First-principles data

Ag2LaKI6 (R3) by PET-OMAD-S+D3(BJ) (machine-learned potential) => lowest optical phonon at the zone centre (negative if imaginary) -43.04 cm⁻¹
Ge2S3Te (Pm), on the lattice of Hf2S3Te by HSE06+D3(BJ) => density of states within about 0.2 eV of the Fermi level 0.176 states/eV per atom
Rb4HClBr2 (P2/m) by DFT-PBEsol => volume 35.7 Å³ per atom
HgAg2GeSe2Te2 (Fmm2), -3% uniaxial strain along [100] by DFT-PBEsol => energy relative to the unstrained cell 2.835 meV/atom, uniaxial stress, positive in tension -1.072 GPa
Rh3CuLi2S6 (R-3) by DFT-PBEsol => bulk modulus 95 GPa
AlTa (P6_3/mmc) by PET-OMAD-S (machine-learned potential) => bulk modulus 157 GPa
AlGaAsSb (R3m), +4.5% shear strain between [11-20] and [0001] by DFT-r2SCAN (remark: doubtful: the gap is so narrow that the bands may be crossed or inverted) => computed smallest direct gap 0.073 eV
Ru3Nb5 (P4/mmm) by DFT-r2SCAN => density 9.745 g/cm³, mean distance to the nearest neighbour 2.745 Å, lattice constant a 3.183 Å, lattice constant c 12.91 Å, mean distance from the Nb site to its first shell of neighbours 2.938 Å
CuCoRhTa (F-43m) by HISS => density of states within about 0.2 eV of the Fermi level 0.116 states/eV per atom
Al2Cd3ZnBa2Si2 (C2) by PET-OMAD-S (machine-learned potential) => elastic Debye temperature 294.8 K
L12 PtNi3 (Pm-3m) by PET-OMat-S (machine-learned potential) (remark: without LO-TO splitting) => top optical phonon 255 cm⁻¹
PdRaO3 (P6_3mc) by DFT (LDA) => computed band gap 1.37 eV